Relaxed structures from a DFT study of the reaction O-H* + AlMe2Cl → O-AlMe2* + HCl (first ligand exchange) on hydroxylated α-Al2O3(0001), with 15.3 bridging OH per nm²

They can include metastable forms, forms that only their symmetry keeps from distorting, and reference structures, such as a clean host or a free molecule. Many lattices were held, and may come from another functional. Learned potentials proposed many of the starting structures, and made any amorphous part.

A slab (50 Al, 2 C, 1 Cl, 27 H and 84 O atoms), relaxed in r2SCAN+rVV10 with the first 35 atoms held:
164
Lattice="12.5758 0 0 -6.2879 10.891 0 0 0 22.5" pbc="T T F"
Al 0.001 0 6
Al 8.085 1.556 6
Al 3.594 3.112 6
Al -0.897 4.668 6
Al 7.187 6.224 6
Al 2.696 7.78 6
Al -1.796 9.335 6
O 11.002 0.59 6.137
O 1.299 1.069 6.137
O 3.871 1.453 6.137
O 6.511 2.146 6.137
O 9.383 2.625 6.137
O -0.621 3.009 6.137
O 2.019 3.702 6.137
O 4.892 4.181 6.137
O 7.464 4.565 6.137
O -2.472 5.258 6.137
O 0.401 5.737 6.137
O 2.972 6.121 6.137
O 5.612 6.814 6.137
O -4.091 7.293 6.137
O -1.519 7.677 6.137
O 1.121 8.369 6.137
O 3.994 8.848 6.137
O 6.565 9.233 6.137
O -3.37 9.925 6.137
O -0.498 10.404 6.137
O 2.074 10.789 6.137
Al 5.391 1.038 7.002
Al 0.899 2.594 7.002
Al 8.984 4.149 7.002
Al 4.492 5.705 7.002
Al 0.001 7.261 7.002
Al -4.491 8.817 7.002
Al 3.594 10.373 7.002
Al 2.695 0.519 7.28
Al 10.78 2.073 7.279
Al 6.291 3.631 7.277
Al 1.797 5.187 7.278
Al -2.695 6.743 7.277
Al 5.391 8.299 7.28
Al 0.899 9.855 7.277
O 4.277 0.069 8.278
O 6.788 0.558 8.274
O 9.6 0.929 8.276
O -0.213 1.622 8.277
O 2.296 2.121 8.284
O 5.11 2.491 8.28
O 7.871 3.176 8.276
O 10.38 3.67 8.271
O 0.621 4.044 8.283
O 3.378 4.732 8.283
O 5.887 5.223 8.278
O 8.698 5.598 8.273
O -1.118 6.292 8.271
O 1.399 6.782 8.276
O 4.205 7.15 8.282
O 6.97 7.845 8.277
O -3.094 8.34 8.275
O -0.284 8.712 8.276
O 2.48 9.401 8.276
O 4.992 9.892 8.277
O -4.774 10.269 8.277
Al 8.089 1.551 9.149
Al 3.6 3.11 9.146
Al -0.905 4.666 9.142
Al 7.189 6.221 9.149
Al 0.002 0 9.153
Al 2.692 7.782 9.151
Al -1.799 9.337 9.151
Al 5.394 1.035 9.607
Al 0.897 2.596 9.614
Al 8.98 4.144 9.606
Al 4.491 5.707 9.606
Al -0.01 7.272 9.598
Al -4.493 8.818 9.608
Al 3.594 10.368 9.609
O 3.864 1.679 10.449
O -0.629 3.231 10.448
O 0.189 5.634 10.432
O 8.363 0.113 10.459
O 11.191 0.473 10.462
O 1.116 0.969 10.466
O 6.706 2.03 10.454
O 9.201 2.513 10.459
O 2.223 3.61 10.499
O 4.7 4.086 10.489
O 7.464 4.784 10.456
O -2.293 5.141 10.457
O 2.963 6.314 10.478
O 5.804 6.696 10.457
O 8.3 7.184 10.458
O -1.524 7.904 10.456
O 1.31 8.251 10.458
O 3.806 8.728 10.456
O 6.567 9.458 10.46
O -3.185 9.815 10.462
O -0.682 10.296 10.462
Al 1.729 5.201 11.343
Al 2.696 0.517 11.39
Al 10.784 2.068 11.387
Al 6.314 3.621 11.388
Al -2.694 6.74 11.383
Al 5.399 8.293 11.384
Al 0.905 9.843 11.388
Al 12.553 0.016 11.726
Al 8.072 1.564 11.717
Al 3.605 3.107 11.709
Al -0.933 4.68 11.712
Al 7.172 6.24 11.718
Al 2.685 7.789 11.727
Al -1.817 9.355 11.718
O 5.148 2.627 12.518
O 0.634 4.219 12.512
O 4.236 7.297 12.519
O 6.945 0.433 12.602
H 4.827 0.601 12.635
O 9.611 1.092 12.56
O -0.423 1.541 12.62
O 2.463 2.026 12.613
H 0.328 2.159 12.649
O 7.677 3.088 12.619
O -2.042 3.55 12.605
H 8.438 3.694 12.648
O 6.056 5.099 12.606
H 4.009 5.327 12.582
O 8.711 5.764 12.556
O -1.324 6.207 12.606
O 1.557 6.639 12.557
H -0.583 6.837 12.626
O 6.767 7.76 12.617
O -2.946 8.224 12.598
O -0.277 8.872 12.565
O 2.273 9.303 12.625
O 5.136 9.769 12.594
O -4.763 10.447 12.564
O -2.218 10.88 12.617
H 7.523 8.371 12.651
H 3.031 9.914 12.66
O 3.321 4.65 12.81
H 7.327 0.161 13.442
H -1.662 3.287 13.449
H 6.438 4.81 13.44
H -2.576 7.947 13.44
H 5.471 9.483 13.448
H 9.783 1.335 13.47
H 2.823 1.74 13.458
H 5.309 2.752 13.456
H 0.75 4.396 13.458
H 8.886 5.991 13.47
H 1.579 6.465 13.502
H 4.412 7.415 13.455
H -0.12 9.139 13.472
H -4.598 10.674 13.479
Al 3.45 4.642 14.692
H 5.294 6.512 14.973
H 3.981 2.023 15.095
H 3.667 7.188 15.243
C 4.299 3.018 15.426
H 5.398 3.035 15.365
Cl 1.363 4.755 15.407
C 4.292 6.293 15.363
H 4.406 6.174 16.448
H 4.082 3.053 16.502

A slab (50 Al, 2 C, 1 Cl, 27 H and 84 O atoms), relaxed in r2SCAN+rVV10 with the first 35 atoms held:
164
Lattice="12.5758 0 0 -6.2879 10.891 0 0 0 22.5" pbc="T T F"
Al 0.001 0 6
Al 8.085 1.556 6
Al 3.594 3.112 6
Al -0.897 4.668 6
Al 7.187 6.224 6
Al 2.696 7.78 6
Al -1.796 9.335 6
O 11.002 0.59 6.137
O 1.299 1.069 6.137
O 3.871 1.453 6.137
O 6.511 2.146 6.137
O 9.383 2.625 6.137
O -0.621 3.009 6.137
O 2.019 3.702 6.137
O 4.892 4.181 6.137
O 7.464 4.565 6.137
O -2.472 5.258 6.137
O 0.401 5.737 6.137
O 2.972 6.121 6.137
O 5.612 6.814 6.137
O -4.091 7.293 6.137
O -1.519 7.677 6.137
O 1.121 8.369 6.137
O 3.994 8.848 6.137
O 6.565 9.233 6.137
O -3.37 9.925 6.137
O -0.498 10.404 6.137
O 2.074 10.788 6.137
Al 5.39 1.038 7.002
Al 0.899 2.594 7.002
Al 8.984 4.149 7.002
Al 4.492 5.705 7.002
Al 0.001 7.261 7.002
Al -4.49 8.817 7.002
Al 3.594 10.373 7.002
Al 2.695 0.518 7.28
Al 10.78 2.074 7.28
Al 6.291 3.631 7.277
Al 1.797 5.187 7.279
Al -2.695 6.743 7.277
Al 5.391 8.299 7.28
Al 0.899 9.855 7.277
O 4.276 0.069 8.278
O 6.788 0.558 8.275
O 9.6 0.93 8.276
O -0.214 1.624 8.278
O 2.296 2.123 8.286
O 5.11 2.491 8.279
O 7.871 3.176 8.277
O 10.381 3.669 8.274
O 0.62 4.044 8.283
O 3.378 4.732 8.284
O 5.885 5.222 8.28
O 8.699 5.598 8.274
O -1.117 6.291 8.272
O 1.4 6.78 8.276
O 4.204 7.151 8.281
O 6.97 7.845 8.277
O -3.095 8.339 8.274
O -0.284 8.712 8.275
O 2.481 9.402 8.275
O 4.992 9.893 8.277
O -4.774 10.268 8.275
Al 3.601 3.111 9.146
Al -0.903 4.668 9.144
Al 7.188 6.222 9.149
Al 2.693 7.782 9.149
Al -1.799 9.335 9.149
Al 0.002 0.001 9.152
Al 8.089 1.552 9.15
Al 5.394 1.034 9.607
Al 0.898 2.597 9.615
Al 8.979 4.145 9.607
Al 4.492 5.706 9.609
Al -0.009 7.272 9.599
Al -4.495 8.816 9.607
Al 3.594 10.37 9.609
O 3.865 1.677 10.447
O 0.191 5.633 10.435
O 1.312 8.257 10.447
O 8.363 0.117 10.459
O 11.189 0.475 10.464
O 1.113 0.963 10.458
O 6.703 2.031 10.456
O 9.201 2.515 10.462
O -0.62 3.234 10.463
O 2.214 3.617 10.505
O 4.693 4.077 10.492
O 7.46 4.786 10.453
O -2.292 5.14 10.459
O 2.972 6.317 10.48
O 5.799 6.703 10.456
O 8.298 7.183 10.457
O -1.524 7.901 10.455
O 3.809 8.732 10.46
O 6.565 9.457 10.46
O -3.186 9.812 10.458
O -0.683 10.295 10.46
Al 2.694 0.51 11.385
Al 10.784 2.069 11.391
Al 6.309 3.624 11.389
Al 1.732 5.209 11.35
Al -2.697 6.738 11.383
Al 5.397 8.294 11.389
Al 0.903 9.845 11.383
Al 12.555 0.017 11.723
Al 8.07 1.568 11.718
Al 3.596 3.096 11.71
Al -0.932 4.68 11.715
Al 7.169 6.241 11.714
Al 2.685 7.795 11.72
Al -1.819 9.35 11.717
O 5.14 2.629 12.539
O 1.555 6.652 12.53
O 6.942 0.436 12.603
H 4.82 0.593 12.636
O 9.609 1.093 12.563
O -0.421 1.54 12.622
O 2.438 2.006 12.563
O 7.663 3.088 12.621
O -2.042 3.55 12.609
O 0.63 4.247 12.572
O 6.024 5.11 12.56
O 8.705 5.76 12.555
O -1.325 6.209 12.606
H -0.585 6.84 12.622
O 4.222 7.311 12.56
O 6.765 7.758 12.619
O -2.949 8.22 12.595
O -0.275 8.871 12.558
O 2.271 9.31 12.619
O 5.14 9.772 12.6
O -4.766 10.438 12.563
O -2.223 10.872 12.612
H 0.335 2.154 12.652
H 8.41 3.71 12.664
H 4.04 5.251 12.665
H 7.522 8.37 12.651
H 3.023 9.928 12.653
O 3.304 4.609 12.84
H 7.328 0.151 13.436
H -1.657 3.283 13.448
H -2.583 7.944 13.441
H 5.512 9.496 13.443
H 9.777 1.341 13.474
H 2.723 1.771 13.452
H 5.392 2.698 13.46
H 0.691 4.586 13.477
H 6.274 4.9 13.464
H 8.87 5.985 13.471
H 1.601 6.504 13.485
H 4.359 7.554 13.477
H -0.113 9.116 13.47
H -4.583 10.668 13.476
Al 3.325 4.416 14.716
H 5.253 6.228 14.979
H 3.792 1.818 15.084
H 2.064 2.194 15.284
C 3.081 2.588 15.413
H 5.818 4.618 15.428
C 4.94 5.283 15.436
Cl 1.54 5.536 15.402
H 3.227 2.671 16.499
H 4.754 5.493 16.497

A slab (50 Al, 2 C, 26 H and 84 O atoms), relaxed in r2SCAN+rVV10 with the first 35 atoms held:
162
Lattice="12.5758 0 0 -6.2879 10.891 0 0 0 22.5" pbc="T T F"
Al 0.001 0 6
Al 8.085 1.556 6
Al 3.594 3.112 6
Al -0.897 4.668 6
Al 7.187 6.224 6
Al 2.696 7.78 6
Al -1.796 9.335 6
O 11.002 0.59 6.137
O 1.299 1.069 6.137
O 3.871 1.453 6.137
O 6.511 2.146 6.137
O 9.383 2.625 6.137
O -0.621 3.009 6.137
O 2.019 3.702 6.137
O 4.892 4.181 6.137
O 7.464 4.565 6.137
O -2.472 5.258 6.137
O 0.401 5.737 6.137
O 2.972 6.121 6.137
O 5.612 6.814 6.137
O -4.091 7.293 6.137
O -1.519 7.677 6.137
O 1.121 8.369 6.137
O 3.994 8.848 6.137
O 6.565 9.233 6.137
O -3.37 9.925 6.137
O -0.498 10.404 6.137
O 2.074 10.789 6.137
Al 5.391 1.038 7.002
Al 0.899 2.594 7.002
Al 8.984 4.149 7.002
Al 4.492 5.705 7.002
Al 0.001 7.261 7.002
Al -4.491 8.817 7.002
Al 3.594 10.373 7.002
Al 2.695 0.519 7.28
Al 10.779 2.073 7.28
Al 6.288 3.629 7.279
Al 1.798 5.187 7.277
Al -2.695 6.743 7.278
Al 5.391 8.299 7.277
Al 0.899 9.857 7.278
O 4.275 0.07 8.284
O 6.783 0.559 8.28
O 9.598 0.934 8.277
O -0.218 1.626 8.284
O 2.292 2.116 8.28
O 5.105 2.489 8.281
O 7.87 3.175 8.28
O 10.384 3.665 8.285
O 0.608 4.045 8.282
O 3.378 4.73 8.274
O 5.891 5.223 8.273
O 8.704 5.594 8.276
O -1.114 6.291 8.285
O 1.394 6.782 8.276
O 4.213 7.157 8.262
O 6.975 7.844 8.273
O -3.09 8.338 8.275
O -0.288 8.713 8.277
O 2.479 9.406 8.271
O 4.993 9.899 8.272
O -4.774 10.267 8.276
Al 7.193 6.219 9.145
Al 2.702 7.788 9.14
Al 8.084 1.553 9.154
Al 3.594 3.109 9.158
Al -0.902 4.666 9.156
Al -1.799 9.336 9.15
Al -6.286 10.888 9.155
Al 5.378 1.043 9.618
Al 0.89 2.585 9.602
Al 8.977 4.141 9.615
Al 4.508 5.707 9.591
Al -0.003 7.271 9.6
Al -4.494 8.816 9.604
Al 3.595 10.377 9.607
O 2.99 6.36 10.406
O 5.811 6.696 10.443
O 8.306 7.177 10.444
O 1.308 8.264 10.446
O 3.815 8.745 10.442
O 8.36 0.128 10.453
O 11.185 0.477 10.47
O 1.097 0.957 10.464
O 3.855 1.695 10.471
O 6.683 2.035 10.475
O 9.197 2.518 10.475
O -0.598 3.23 10.511
O 2.178 3.614 10.456
O 4.687 4.086 10.469
O 7.456 4.78 10.459
O -2.28 5.135 10.468
O 0.205 5.629 10.478
O -1.518 7.896 10.475
O 6.56 9.447 10.452
O -3.183 9.815 10.456
O -0.683 10.293 10.475
Al 1.839 5.254 11.288
Al 2.686 0.527 11.379
Al 10.782 2.061 11.411
Al 6.269 3.632 11.405
Al -2.713 6.73 11.375
Al 5.4 8.268 11.398
Al 0.923 9.849 11.363
Al 8.051 1.578 11.726
Al 3.551 3.213 11.746
Al -0.916 4.692 11.739
Al 7.171 6.236 11.707
Al 2.754 7.801 11.717
Al -1.819 9.363 11.717
Al 6.241 10.848 11.725
O 2.344 2.044 12.547
O 8.697 5.744 12.547
O 1.588 6.665 12.528
O -4.767 10.442 12.548
O 6.93 0.417 12.599
O 9.59 1.101 12.57
O 5.066 2.678 12.587
O 7.631 3.092 12.631
H 0.937 3.396 12.599
O -2.021 3.542 12.617
O 3.056 4.694 12.627
O 6.014 5.136 12.578
O -1.388 6.183 12.646
H 0.801 7.214 12.637
O 4.255 7.348 12.572
O 6.8 7.763 12.592
O -2.958 8.228 12.58
H 7.556 8.374 12.599
O -0.275 8.815 12.599
O 2.268 9.308 12.592
O 5.101 9.732 12.573
O -2.235 10.887 12.618
H 4.787 0.633 12.663
O -0.459 1.451 12.676
H 8.371 3.723 12.663
H 4.405 6.393 12.673
H 3.026 9.917 12.659
H 0.406 1.861 12.799
O 0.605 4.297 12.768
H -0.811 6.941 12.784
H 7.325 0.154 13.436
H 5.329 9.374 13.436
H 9.767 1.315 13.487
H 2.601 1.87 13.461
H 5.229 2.932 13.497
H -1.67 3.306 13.479
H 6.298 4.919 13.469
H 8.885 5.961 13.46
H -2.702 8.002 13.476
H -0.118 9.17 13.479
H -4.575 10.581 13.476
Al 1.978 4.844 14.057
H 1.447 2.468 15.134
H 3.199 2.689 15.092
H 0.504 6.652 15.106
H 2.168 7.213 15.093
C 2.243 3.223 15.225
C 1.544 6.332 15.278
H 2.234 3.522 16.279
H 1.622 6.072 16.339
